r²SCAN gives a neutral missing niobium atom in Nb3Ga [P4/mmm] (under niobium-rich conditions) a defect formation energy of 1.24 eV.

r²SCAN gives a neutral missing oxygen atom in Ni3Th9O16 [P-3m1] (under oxygen-rich conditions) a defect formation energy of 6.07 eV.

r²SCAN gives a neutral missing nitrogen atom in NaCa3Zr4N8 [R-3m] (under nitrogen-rich conditions) a defect formation energy of -0.67 eV.

r²SCAN gives a neutral missing oxygen atom in Sr4HfIr2TaO12 [R-3] (under oxygen-rich conditions) a defect formation energy of 4.19 eV.